First-principles data

r²SCAN+rVV10 run on CeTl2SbS4 (No. 74) finished: closest Sb–S contact distance = 2.78 Å, closest Ce–S contact distance = 2.85 Å, closest Tl–S contact distance = 3.13 Å
r²SCAN run on SnZn2Rh4V (No. 123) finished: electric field gradient Vzz at V = -6.09 ×10²¹ V/m², EFG asymmetry (V) = 0.00, V NQCC (absolute value) = 7.66 MHz, max. NQR freq. (V) = 1.64 MHz, electric field gradient Vzz at Rh = 2.74 ×10²¹ V/m², EFG asymmetry (Rh) = 0.67